{"compound": "Si3P4", "space_group": "P63/m, No. 176", "system": "under 4 GPa pressure", "method": "DFT-PBE", "cell length a [angstrom]": 9.632, "c [angstrom]": 3.634, "crystallographic density D_x [g/cc]": 2.368, "mean nearest-neighbor separation [angstrom]": 2.229, "shortest P–X distance (X in the first shell) [angstrom]": 2.229, "longest P bond length in the first coordination shell [angstrom]": 2.236}
{"compound": "MoS2", "system": "isolated sheet, in-plane strain: +1.2%, biaxial", "method": "REBO (force field)", "remark": "without LO-TO splitting", "highest-frequency Γ mode without LO–TO splitting [cm^-1]": 500}